We ran DFT (r2SCAN) on V3BC2 (Cmcm) and found that its formation energy per atom is -0.67 eV/atom. When the silver zirconium niobium sulfide Ag3ZrNbS5 (P1) is calculated with r2SCAN+rVV10, the volume is 20.1 A^3/atom. When the cesium oxide Cs2O (P42/mnm) is calculated with DFT (r2SCAN), the magnetization M is 0.00 Bohr magnetons per atom. When TaNbRu2 intermetallic (I4/mmm) is calculated with DFT (r2SCAN), the crystallographic density Dx is 12.55 g cm⁻³, the cohesive energy is 7.04 eV/atom and the electronic density of states at the Fermi level N(EF) is 1.006 per eV per atom.